{"compound": "Ca4MnO5", "space_group": "I4/m", "system": "(001) surface", "method": "r2SCAN+U", "surface energy [J/m^2]": 0.76}
{"compound": "CaBi2Se4", "space_group": "Pm", "system": "no spin", "method": "r2SCAN", "mass density [g/cm³]": 6.23, "crystal binding energy relative to isolated atoms [eV/atom]": 3.33}
{"compound": "trigonal Mn1 S4 Zn3", "space_group": "P3m1, trigonal", "method": "r2SCAN+rVV10, with HSE06's ε∞", "maximum zone-center phonon frequency with LO-TO splitting [cm^-1]": 354}
{"compound": "cubic Ca1 Se8 V4", "space_group": "F-43m, cubic", "method": "r2SCAN", "formation enthalpy [eV/atom]": -1.01}